Within DFT (PBEsol), a neutral Al vacancy (site 1 of 4) in Ti2TaRuAl4 (Pmm2) (32-atom cell) is found to have a density of states N(E) averaged over approximately EF ± 0.4 eV of 0.701 states/eV per atom.
Ir_Co in CoPd₅ (R32) (1 in 4) was studied in optB88-vdW, where its density of states N(E) averaged over approximately EF ± 0.4 eV equals 1.488 states/eV per atom, its spin polarisation in the vicinity of the Fermi level equals -35.45 %, its total spin magnetic moment of the cell equals 13.24 Bohr magnetons and its maximum local spin moment equals 2.117 Bohr magnetons.
Within HSE12, O_N (site 2 of 8) in HfW₃Mo₄N₈ (Pm) (1 in 16) is found to have a density of states N(E) averaged over approximately EF ± 0.4 eV of 0.228 states/eV per atom.
ScHfZr₂ (P4/mmm) was studied in r2SCAN meta-GGA, where its density of states N(E) averaged over approximately EF ± 0.4 eV equals 1.353 states/eV per atom.
V_Ni[0] in Ni₂H (P3̄m1) (27-atom cell) was studied in DFT (PBEsol), where its density of states N(E) averaged over approximately EF ± 0.4 eV equals 1.357 states/eV per atom, its spin polarisation in the vicinity of the Fermi level equals -17.32 % and its maximum local spin moment equals 0.199 Bohr magnetons.
B substituting for N (next to 3 Hf and 3 Zr) in Hf3Zr4TiN8 (R-3m) (1 in 16) was studied in r2SCAN+SOC, where its density of states N(E) averaged over approximately EF ± 0.4 eV equals 0.327 states/eV per atom.
Within DFT (PBEsol), V_Co[0] (site 2 of 5) in IrCo₅ (Cm) (36-atom cell) is found to have a density of states N(E) averaged over approximately EF ± 0.4 eV of 1.157 states/eV per atom, a spin polarisation in the vicinity of the Fermi level of -24.32 %, a total spin magnetic moment of the cell of 47.98 Bohr magnetons and a maximum local spin moment of 1.830 Bohr magnetons.
Within DFT (PBEsol), V_Zn[0] (site 1 of 4) in IrCoZn₆ (Pmm2) (32-atom cell) is found to have a density of states N(E) averaged over approximately EF ± 0.4 eV of 0.439 states/eV per atom.
Within WC, Ru_Pd in B20 PdAl (1 in 16) is found to have a density of states N(E) averaged over approximately EF ± 0.4 eV of 0.346 states/eV per atom.
D022 Pd₃In was studied in DFT-LDA (remark: doubtful: the average over energy may be far from the value at the Fermi level itself, and can even change the other way), where its density of states N(E) averaged over approximately EF ± 0.4 eV equals 0.554 states/eV per atom.
LaYSc₂Zn₂In₂ (P4̄m2) was studied in HISS, where its density of states N(E) averaged over approximately EF ± 0.4 eV equals 0.565 states/eV per atom, its shear modulus (VRH average) equals 33.52 GPa, its Hill-averaged Young's modulus equals 85.49 GPa, its ω_max(Γ) of the simulation cell equals 209.2 1/cm, its Poisson's ratio νH in the Hill approximation equals 0.275 and its aggregate compressional wave velocity VP equals 4.304 km/s.
Within DFT (PBEsol), Bᵢ[0] in V₈Zn (I4/mmm) (27-atom cell) is found to have a density of states N(E) averaged over approximately EF ± 0.4 eV of 1.159 states/eV per atom.